Simulation summary

Compound & Method & Remark & Allen-Feldman thermal conductivity (100 K) [W/(m K)] & Allen-Feldman thermal conductivity (150 K) [W/(m K)] & Allen-Feldman thermal conductivity (200 K) [W/(m K)] & Allen-Feldman thermal conductivity (250 K) [W/(m K)] & Allen-Feldman thermal conductivity (400 K) [W/(m K)] & Allen-Feldman thermal conductivity (500 K) [W/(m K)] \\
\hline
non-crystalline Si0.92Ca0.08O0.334N1.057 & r2SCAN+rVV10 & a learned potential made the glass; this method failed its lab check; its conductivities tend to be low & 0.451 & 0.725 & 0.937 & 1.10 & 1.38 & 1.48 \\